Calculated properties

Crystal; Symmetry; System; Theory; Remark; Result
FeCo4Pd3Pt3Cu; Pm; -; PBEsol; -; magnetic moment 1.05 Bohr magnetons per atom
Ga4NP3; P3m1; neutral antisite P on the N sublattice, 32-atom cell, from the pure elements; PBEsol; -; E_form -0.98 eV
YRuSi(100); P4/nmm; 6.2 Å film; PBEsol; -; surface energy 1.87 J m-2
TiAu2; I4/mmm; -; HSE06; doubtful: it includes the strain energy of another functional's geometry; formation energy -0.46 eV/atom
A15 V3Ge; -; As-for-Ge substitution, 1 in 8; r2SCAN; -; DOS near EF (about ±0.4 eV) 1.151 states/eV per atom
Hf2GaC; R-3m; -; r2SCAN; -; atomic volume 16.1 Å³ per atom
BaNiSb; P2_13; -; MS0; -; calculated energy band gap 0.00 eV
Ba2SrIn; P1; Ca-for-Ba substitution (11-fold site), 1 in 16; PBEsol; -; DOS near EF (about ±0.4 eV) 1.320 states/eV per atom